DFT results

compound  case  theory  shortest manganese–ligand oxygen bond distance [Å]  longest Mn–O_lig bond length [Å]  minimum Mn–O(H2O) bond distance [Å]  maximum Mn–O(water) bond length [Å]
[Mn(NO$_{3}$)$_{2}$(H$_{2}$O)$_{4}$] in water  pentagonal bipyramidal, sextet, ligand bound by 3 O; ligand, in any protonation state: nitrate  B3LYP-D4/C-PCM with no outer waters  2.319  2.413  2.195  2.258